First-principles data

1. B2NP (space group P-4m2), +1% uniaxial strain along [001]: DFT (LDA) energy relative to the unstrained cell 1.268 meV/atom, uniaxial stress, positive in tension 4.712 GPa
2. rock-salt strontium monosulfide (space group Fm3̄m), +2.4% (001) biaxial strain: PET-MAD-S 1.6 (machine-learned potential) energy relative to the unstrained cell 12.05 meV/atom, mean in-plane stress, positive in tension 2.739 GPa
3. fcc iridium (space group Fm3̄m), sheared by +1.8% between the [001] and [110] axes: GFN1-xTB (tight binding) energy relative to the unstrained cell 2.201 meV/atom, shear stress 2.398 GPa
4. c-boron monophosphide, +0.5% axial strain in the [111] direction: PET-OMAD-S (machine-learned potential) energy relative to the unstrained cell 0.293 meV/atom, uniaxial stress, positive in tension 1.692 GPa
5. Ag (space group Fm-3m), -1.5% biaxial strain in the (001) plane: SCC-DFTB (tight binding) (remark: doubtful: the k-mesh, or the interpolation on it, may be too coarse) energy relative to the unstrained cell -0.353 meV/atom, mean in-plane stress, positive in tension -0.319 GPa
6. KLiSe (space group P4/nmm), +1.5% (110) biaxial strain: PET-MAD-S 1.6 (machine-learned potential) energy relative to the unstrained cell 1.756 meV/atom, mean in-plane stress, positive in tension 0.760 GPa
7. antifluorite diberyllium carbide, +1.6% equibiaxial strain in (001), other strain components zero: DFT-PBEsol energy relative to the unstrained cell 5.340 meV/atom, mean in-plane stress, positive in tension 9.034 GPa
8. SrGaSnH (space group P3m1), +0.8% (0001) biaxial strain: MACE-MPA-0 (machine-learned potential) energy relative to the unstrained cell 0.859 meV/atom, mean in-plane stress, positive in tension 0.780 GPa
9. α-dilithium oxide, -1% (001) biaxial strain: PET-OMAD-S (machine-learned potential) energy relative to the unstrained cell 1.094 meV/atom, mean in-plane stress, positive in tension -2.255 GPa
10. delafossite CuAlO2 (space group R-3m), -0.75% uniaxial strain along [11-20]: PET-OMAD-S (machine-learned potential) energy relative to the unstrained cell 0.466 meV/atom, uniaxial stress, positive in tension -2.021 GPa
11. tetragonal germanium(IV) oxide, +1% equibiaxial strain in (001), other strain components zero: PET-OMAD-S (machine-learned potential) energy relative to the unstrained cell 2.609 meV/atom, mean in-plane stress, positive in tension 4.293 GPa
12. Al₂BP₃ (space group I4̄m2), -0.5% axial strain in the [100] direction: PET-OMat-S (machine-learned potential) energy relative to the unstrained cell 0.246 meV/atom, uniaxial stress, positive in tension -0.847 GPa
13. ordered Mg₀.₅Cd₀.₅S (space group P3m1), under uniaxial strain of +3% in the [0001] direction, other dimensions fixed: DFT-PBEsol energy relative to the unstrained cell 5.462 meV/atom, uniaxial stress, positive in tension 2.661 GPa
14. cubic potassium metatantalate, +1.2% (001) biaxial strain: DFT-PBE energy relative to the unstrained cell 4.893 meV/atom, mean in-plane stress, positive in tension 5.191 GPa
15. hexagonal diamond elemental silicon (space group P6₃/mmc), +1.5% axial strain in the [112̄0] direction: MS2 energy relative to the unstrained cell 2.536 meV/atom, uniaxial stress, positive in tension 2.720 GPa
16. 2H-zinc monosulfide, +1.5% (0001) biaxial strain: PET-OMat-S (machine-learned potential) energy relative to the unstrained cell 4.181 meV/atom, mean in-plane stress, positive in tension 2.119 GPa
17. rock-salt calcium monosulfide (space group Fm3̄m), +2.4% axial strain in the [001] direction: PET-OMAD-S (machine-learned potential) energy relative to the unstrained cell 4.587 meV/atom, uniaxial stress, positive in tension 2.623 GPa
18. CaZn2Sb2 (space group P-3m1), -1.5% biaxial strain in the (0001) plane, other dimensions held: DFT-r2SCAN energy relative to the unstrained cell 5.026 meV/atom, mean in-plane stress, positive in tension -2.187 GPa
19. GaAl2P2Sb (space group P3m1), +1% uniaxial strain along [0001]: DFT (LDA) energy relative to the unstrained cell 0.939 meV/atom, uniaxial stress, positive in tension 1.353 GPa
20. sphalerite zinc telluride, +0.8% (001) biaxial strain: SevenNet-l3i5 (machine-learned potential) energy relative to the unstrained cell 0.566 meV/atom, mean in-plane stress, positive in tension 0.386 GPa
21. rorisite (CaFCl) (space group P4/nmm), -1.5% biaxial strain in the (001) plane: PET-OMat-S (machine-learned potential) energy relative to the unstrained cell 1.629 meV/atom, mean in-plane stress, positive in tension -0.965 GPa
22. β-cristobalite silicon(IV) oxide (space group I4̄2d), +0.75% (001) biaxial strain: PBE+D3(BJ) energy relative to the unstrained cell 0.215 meV/atom, mean in-plane stress, positive in tension 0.275 GPa
23. rhombohedral germanium(II) telluride, +2% (0001) biaxial strain: rSCAN energy relative to the unstrained cell 6.194 meV/atom, mean in-plane stress, positive in tension 1.744 GPa
24. zinc-blende ZnO, +3% equibiaxial strain in (111), other strain components zero: PET-OMat-S (machine-learned potential) energy relative to the unstrained cell 19.74 meV/atom, mean in-plane stress, positive in tension 7.980 GPa